First-principles data

Compound	System	Theory	Remark	Most stable charge state from the VBM to the CBM of 4H-SiC [e]
substitutional C on the Si site near the interface of nitrided SiO2 on 4H-SiC(11-20)	2.3 Å into the 4H-SiC from interface 1, at a site bonded to 3 C + 1 N	HSE06 hybrid DFT	one site in one model; shallow levels aren't counted	0.00